Crystal	Space group	Theory	Result
Ag5Zn4Ga	No. 123	r2SCAN	wavelength (dip in reflectance) 470 nm; reflectance (dip in reflectance) 65 %
Ca2MnCu3As4	No. 115	r2SCAN	electrons per atom (filled shells, As 4p) 4.3; band centre from the Fermi level (filled shells, As 4p) -3.80 eV
CaLaTi2O6	No. 7	r2SCAN+U	elastic constant (C11) 292 GPa; elastic constant (C12) 141 GPa; elastic constant (C13) 134 GPa; elastic constant (C22) 278 GPa; elastic constant (C23) 110 GPa; elastic constant (C33) 283 GPa
ZnHPO4·H2O	No. 2	r2SCAN+rVV10	electron mass within layers 0.47 m_e; electron density of states mass 0.47 m_e; effective density of conduction states at 300 K 8.1e+18 per cm³; distance to the next conduction band 1.18 eV; hole mass 8.6 m_e; hole mass within layers 5.9 m_e